DFT results

HISS gives Hf on Y's site in cubic Y2O3 (Ia-3) (on the Y site with 6 O neighbours at a mean 2.28 Å, net spin 1 μB at charge 0 and 0 μB at charge -1, in a metastable form at charge -1) (remark: a lower electronic state was found; such values missed their lab check) a relaxation energy (charge 0, from the geometry of charge -1) of 0.97 eV, a Huang Rhys factor (charge 0, from the geometry of charge -1) of 23, an effective phonon energy (charge 0, along the 0/-1 configuration coordinate) of 35 meV, a relaxation energy (charge -1, from the geometry of charge 0) of 0.74 eV, a Huang Rhys factor (charge -1, from the geometry of charge 0) of 18 and an effective phonon energy (charge -1, along the 0/-1 configuration coordinate) of 32 meV. ωB97M-V//ωB97X-D3(BJ) predicts that the gas-phase protolysis SiH2FN(CH3)2 + HF → SiHF2N(CH3)2 + H2 has a Eckart tunneling factor at the highest transition state (100 °C) of 1.9, a Eckart tunneling factor at the highest transition state (200 °C) of 1.5, a Eckart tunneling factor at the highest transition state (300 °C) of 1.3 and a Eckart tunneling factor at the highest transition state (400 °C) of 1.2. HSE06 predicts that the S–Zr complex (S<sub>O</sub>–Zr<sub>Hf</sub>) in monoclinic HfO<sub>2</sub> (P2<sub>1</sub>/c) (charge +1, spin 1/2, on the O site with 3 Hf at a mean 2.08 Å, about C1 symmetry, nucleus: O with 3 Hf at 2.06 to 2.23 Å and 1 S at 2.35 Å, 2.35 Å from the atom with the most spin) (remark: this charge is never the stable one) has a net p spin on the atom (in its PAW sphere) of 0.236 electrons. HSE06 gives a Ga vacancy near the interface of SiO2 on the polar faces of Al0.25Ga0.75N (5.8 Å into the Al0.25Ga0.75N from interface 1, the metal face, (0001), of Al0.25Ga0.75N against SiO2, at a site bonded to 4 N) (remark: one site in one model; a broken-symmetry spin state) a net spin moment (charge state 0) of 1 μB, a shortest distance across the vacancy, N-N (charge state 0) of 3.60 Å and a largest Hirshfeld spin of one atom, on N (charge state 0) of 0.76 μB.